Simulation summary

orthorhombic Cd3SSe2 (Imm2); PBE+D3(BJ); volume 28 Å³/atom
orthorhombic PtCu3Al8 (C222); GGA-PBEsol; volume 15 Å³/atom
orthorhombic Ag5AuSn2 (Amm2); PET-OMat-S (machine-learned potential) (remark: without LO-TO splitting); highest zone-center phonon 140 cm-1
Pb2ZrTiO6 (P4/mmm); SevenNet-0 (machine-learned potential); volume 14 Å³/atom
monoclinic TaNbO5 (P2_1/m); PET-MAD-S 1.6 (machine-learned potential); volume 14 Å³/atom
Si; DFT-LDA; calculated band gap 0.4 eV [expt.: band gap = 1.12 eV (cubic, 298 K)]
orthorhombic SrRuO3 (Imma); GGA-PBE; density of states within about 0.2 eV of the Fermi level 0.390 states/eV per atom; spin polarisation near the Fermi level -52.37 %; largest spin moment on one atom 1.360 μB; energy relative to the C2/m structure -22.33 meV/atom [expt.: SrRuO3 (perovskite, Pnma): ordered moment = 1.4 μB (for Ru, neutron diffraction)]
Mg2PtZn (P4/mmm); SevenNet-l3i5 (machine-learned potential) (remark: doubtful: it relaxed to a cell whose proportions differ from the given one's by over 8%); elastic constant C44 35.62 GPa; Poisson's ratio (Hill average) 0.423